Rh4AlHf5 (space group P4/mmm) / PET-OMat-S (machine-learned potential) (remark: without LO-TO splitting) / highest-frequency Γ mode without LO–TO splitting: 276 1/cm
LiSbO3 (space group R-3c) / DFT-r2SCAN / compression modulus: 166 GPa